adsorbed 1,3-C6H8 (cyclohexadiene) on W(110), chd: 1,3-cyclohexadiene | RPBE//rev-vdW-DF2 (remark: the same calculation in rev-vdW-DF2 missed its lab check on binding energies) | adsorption free energy in the harmonic approximation at 200 °C and 10 Pa 0.18 eV | adsorption free energy in the harmonic approximation at 300 °C and 10 Pa 0.47 eV | adsorption free energy in the harmonic approximation at 400 °C and 10 Pa 0.76 eV
Mn(C₂H₇NO)(H₂O)₄²⁺ (aq), octahedral, sextet, ligand bound by 1 alcohol OH and 1 amine N, protonated at coordinated alcohol O; ligand, in any protonation state: ethanolamine | B3LYP-D4/C-PCM with no outer waters | max. harmonic vib. freq. 3831 cm^-1
Si(110) surface with each topmost Si atom capped by one hydrogen atom, reaction Si-H* + PH2(tBu) → Si-PH(tBu)* + H2 (PH2(tBu) = (tert-butyl)phosphine), slab cell with a surface area of 1.25 nm² | rev-vdW-DF2//r²SCAN+rVV10 (remark: r2SCAN+rVV10 missed its lab check on barriers) | Ea from the adsorbed state 1.87 eV | energy of the transition state with respect to the separated reactants 1.56 eV
product adduct of the vapor-phase abstraction step RhCl(PF₃)₂ + SiH₃ → Rh(PF₃)₂ + SiH₃Cl, doublet state | PW6B95-D3(BJ)//ωB97X-D3(BJ) (remark: not checked against measurements) | ΔH(298 K) relative to separated reactants -181.4 kJ mol⁻¹
Rh–Ag pair (neutral atoms, isolated), lowest potential curve found, separated-atom asymptote set to zero | scalar-relativistic LDA (remark: not checked against measurements) | two-body interaction energy at 1.4 Å separation 34.18 eV | two-body interaction energy at 1.5 Å separation 20.82 eV | two-body interaction energy at 1.6 Å separation 12.26 eV | two-body interaction energy at 1.8 Å separation 3.295 eV | two-body interaction energy at 2 Å separation -0.514 eV | two-body interaction energy at 2.2 Å separation -2.061 eV
bare (110) facet of RuAl, etch step HF(g) → F (on 1 Al) + H (on 1 Al and 2 Ru) (HF breaking its H-F bond), A = 1.00 nm² per surface cell | RPBE//r²SCAN+rVV10 (remark: not checked against measurements; its electronic state is in doubt; r2SCAN+rVV10's magnetism here may be an artefact) | adsorption energy of the reactant in the initial state, negative when bound -0.02 eV | reaction energy from the separated reactants to the product -1.01 eV
reaction MoHCp(CO)3(g) + 10 N2O(g) → Mo(s) + 5 CO2(g) + 3 CO(g) + 3 H2(g) + 10 N2(g) | ωB97M(2) with measured sublimation enthalpies (remark: the same calculation in ωB97M-V missed its lab check) | change in enthalpy on reaction, ΔH, at 298 K -28.54 eV
hexagonal Ag2 Ba1 in P6/mmm, r2SCAN-relaxed structure | LAK | ρλ along the a axis at constant λ 20.1 ×10⁻¹⁶ Ω m² | ρλ along the c axis at constant λ 32.1 ×10⁻¹⁶ Ω m² | ρ×λ figure of merit (constant mean free path, from the isotropic average of the conductivity tensor) 23.0 ×10⁻¹⁶ Ω m²
tetragonal (P42/nmc) ZrO2 with Ca on 6.25% of the cation sites and compensating vacancies on 3.12% of the O sites, clamped to the polar phase's (111) plane at +2% biaxial strain, in its own lowest orientation, one quasi-random Zr30Ca2O62 cell | DFT (PBEsol) (remark: not checked against measurements; the tetragonal cell is distorted, and is tetragonal only on average) | ⟨ε∞⟩ 5.36
tetragonal P42/nmc Hf₀.₅Zr₀.₅O₂ with Mn substituting 9.38% of the cation sites and charge-compensating vacancies on 4.69% of the O sites, zero pressure, one Zr₁₅Hf₁₄Mn₃O₆₁ SQS | DFT-LDA (remark: the same calculation in r2SCAN+rVV10 missed its lab check; the tetragonal cell is distorted, and is tetragonal only on average; linear only in small fields) | one third of the trace of the static dielectric tensor at fixed strain 29.2 | lowest principal static dielectric constant at constant strain 25.7 | intermediate principal static dielectric constant at constant strain 29.1 | highest principal component of the static clamped-strain permittivity 33.0
amorphous In-Ga-Zn oxide (In:Ga:Zn = 1:3:2), O atom (bonded to 2 Ga and 2 Zn; 3.88 Å from the defect) at interstitial H (charge -1; as a hydroxyl; nearest metals Ga at 2.4 Å, Zn at 2.6 Å, In at 2.9 Å, Zn at 3.0 Å and Zn at 3.0 Å) | LAK on r²SCAN geometries (remark: such values missed their lab check; a learned potential made the glass; metals trap two of the electrons, and in HSE06 such forms are almost never as stable as charge +1; includes a lasting rearrangement of the glass) | ¹⁷O NMR quadrupolar coupling parameter C_Q 3.35 MHz
the gas-phase reaction Nb(NEt2)5 + NH3 → Nb(NH2)(NEt2)4 + HNEt2 | transition-state theory on ωB97M-V//PBE0-D3(BJ) (remark: not checked against measurements; the barrier from the reactants' complex may be much higher) | log10 of the effective first-order rate constant in s⁻¹ for 100 Pa of coreactant at 200 °C -3.4 | log10 of the effective first-order rate constant in s⁻¹ for 100 Pa of coreactant at 300 °C -2.4 | log10 of the effective first-order rate constant in s⁻¹ for 100 Pa of coreactant at 400 °C -1.7